DFT results

| crystal | symmetry | method | E_f [eV per atom] |
|---|---|---|---|
| LaOsH₆ | R-3m, No. 166 | SCAN+rVV10 | -0.32 |
| Zr₅Cd | P4/mmm, No. 123 | PET-MAD-S 1.6 (machine-learned potential) | -0.04 |